Formula	System	Method	Remark	Result
c-silicon	Se_Si–Se_Si center, charge +1, spin 1/2, about D3d symmetry, nucleus: Si with 3 Si at 2.32 to 2.35 Å and 1 Se at 2.40 Å, with the most spin, mean of 6 alike	HSE06 hybrid DFT	probably depends on the cell's size; sensitive to the k-mesh; the isotropic part lacks core polarization	isotropic ²⁹Si hyperfine parameter A_iso -14.2 MHz; ²⁹Si anisotropic hyperfine parameter b (with A∥ = a + 2b) -5.44 MHz
OH-terminated α-cristobalite SiO2(101) with 4.9 single Si-OH groups per nm²	band of the bend of OH bonded to Hf and Zr (the lower in wavenumber of 2 such; one mode per cell) at the reacting site after the step Hf-O-H* + Zr(NMe2)4 → Hf-O-Zr(NMe2)3* + HNMe2 (earlier: HfCl4 binds at O-H and loses Cl as HCl, then H2O replaces the grafted group's Cl with OH, releasing HCl (three times)), cell area 1.6 nm²	r²SCAN+rVV10	not checked against measurements; the product may have lower forms	I_IR per cell (E ⊥ surface) 37 km/mol
hydroxylated m-HfO2(-111) slab with 2.3 singly coordinated and 2.3 bridge-bonded OH groups per nm² of surface	N atom (in C10H24N3W; bonded to 2 C and W, and to Hf of the surface) of the adsorbed product of the step O-H* + W(NtBu)2(NMe2)2 → O-W(NtBu)2(NMe2)* + HNMe2, adsorbed at an areal density of 0.76/nm²	HSE06 ΔSCF on r²SCAN+rVV10 geometries	its lab check passed, but had no case like this; the product may have lower forms	N 1s binding energy (referenced to the vacuum level of the adsorbate-free surface, calibrated to one measured line) 403.52 eV
aluminum substituted for nickel at the (111) twin boundary in MnP-structured NiSi	1 solute atom per 1.14 nm²	r2SCAN meta-GGA	not checked against measurements	minimum segregation energy over all sites, relative to a substitutional site in bulk NiSi (negative if bound) -1.33 eV